Calculated properties

At the PBEsol level, monoclinic AgGa2NaS2Te2 in C2 (at the lattice parameters of NaAgAl2S2Te2) (remark: doubtful) shows a mean electronic relative permittivity of 7.829 and a long-wavelength refractive index (mean over directions) of 2.798.
According to HSE06, AgCuCdSiTe4 in I-4 (+1% biaxial strain in the (110) plane) has a lattice constant c of 12.33 Å, a density of 5.642 g/cm³, a mean distance to the nearest neighbour of 2.623 Å, a shortest distance from Te to its first shell of neighbours of 2.542 Å, a longest distance from Te to its first shell of neighbours of 2.891 Å and a strain normal to the (110) plane of -0.766 %.
According to LDA, CdGe3I8 in R-3m has a bulk modulus of 19 GPa.
At the SevenNet-0 (machine-learned potential) level, orthorhombic ordered Sn0.5Ge0.5O2 in Cmmm shows a volume of 11 Å³ per atom.